{"formula": "Nb4Ba3O12", "sg": "Im-3m", "xc": "r²SCAN", "density ρ [g/cm^3]": 6.09, "signed distance to the hull of all other phases (positive above) [meV/atom]": 11, "atomisation energy per atom [eV per atom]": 6.58, "electronic density of states at the Fermi level N(EF) [per eV per atom]": 0.20}